| formula | symmetry | system | theory | remark | result | expt. |
|---|---|---|---|---|---|---|
| CoMnPdPt | Pmm2 | on the lattice of MnCoPdNi | DFT-PBEsol | - | N(E) within ~0.2 eV of EF 1.075 states/eV per atom; mean carrier speed at the Fermi energy 2.521 10⁵ m/s; spin polarisation of the electronic states near the Fermi level -15.20 %; highest spin magnetic moment among all atomic sites 3.320 μB | - |
| N2ScTi | P4/mmm | at 5 GPa | DFT (r2SCAN) | - | N(E) within ~0.2 eV of EF 0.279 states/eV per atom; mean carrier speed at the Fermi energy 6.726 10⁵ m/s | - |
| GaGe2InSe5 | P3m1 | - | rVV10 | doubtful | N(E) within ~0.2 eV of EF 0.103 states/eV per atom | - |
| Co3LuP2 | P6/mmm | on the lattice of HfCo3P2 | DFT-PBE | - | N(E) within ~0.2 eV of EF 0.584 states/eV per atom; highest spin magnetic moment among all atomic sites 0.007 μB | - |
| RhRu2 | P-3m1 | - | DFT-PBE | - | N(E) within ~0.2 eV of EF 1.087 states/eV per atom; mean carrier speed at the Fermi energy 5.208 10⁵ m/s | - |
| B2 AuZn | Pm-3m | - | DFT (r2SCAN) | - | N(E) within ~0.2 eV of EF 0.224 states/eV per atom; mean carrier speed at the Fermi energy 15.51 10⁵ m/s | - |
| AlCuRu | Fmmm | - | DFT-PBE | - | N(E) within ~0.2 eV of EF 0.585 states/eV per atom | - |
| O6Pb2TaZr | P4/mmm | on the lattice of Ba2ZrTaO6 | DFT (r2SCAN) | - | N(E) within ~0.2 eV of EF 0.458 states/eV per atom | - |
| Co2Au3 | R-3m | - | DFT-PBE | - | N(E) within ~0.2 eV of EF 1.104 states/eV per atom; spin polarisation of the electronic states near the Fermi level -73.94 %; highest spin magnetic moment among all atomic sites 1.894 μB | - |
| C3Ge2Si5 | Cm | - | GFN1-xTB (tight binding) | doubtful: this method may have relaxed the cell to another structure than the given one | N(E) within ~0.2 eV of EF 0.270 states/eV per atom | - |
| ScTiH4 | R-3m | - | DFT-PBE | - | N(E) within ~0.2 eV of EF 0.345 states/eV per atom | - |
| AsMn2 | P4/nmm | spins alternating (110) planes | DFT-PBE | - | N(E) within ~0.2 eV of EF 0.658 states/eV per atom; spin polarisation of the electronic states near the Fermi level 32.23 %; highest spin magnetic moment among all atomic sites 2.924 μB | AsMn2 (tetragonal, P4/nmm): ordered moment 3.7 μB (powder, for Mn, Mn(I) site, neutron diffraction) |